DFT results

calcium lanthanum cobalt germanide (CaLaCo₄Ge₄) (P4/mmm, #123), (103) slab
functional: r2SCAN
E_surf: 1.11 J m⁻²

Sc₄Co₃Ru intermetallic (P4/mmm, #123), (103) slab
functional: r2SCAN
E_surf: 2.07 J m⁻²

Cd₂Sn₂SbP₃ (C2, #5), (010) slab
functional: r2SCAN+rVV10
E_surf: 0.76 J m⁻²

PtGeAs (P2/m, #10)
functional: r2SCAN
E_form: -0.42 eV per atom